First-principles data

Formula  Symmetry  Theory  Mean distance from the Sn site to its 6 nearest neighbours [Å]
SnZr2Se3Te3  Cm  r²SCAN+rVV10  2.814
Y2Co2RhSn  C2/m  PBEsol  2.578
Sn2TiS5Se  Cm  r²SCAN+rVV10  2.573
SnTeSe4  C2/m  r²SCAN+D3(BJ)  2.726